r2SCAN+U run on Zr9VO20 in P1 finished: Bader volume averaged over Zr sites = 10.1 Å³, Bader volume averaged over V sites = 7.3 Å³, Bader volume averaged over O sites = 12.5 Å³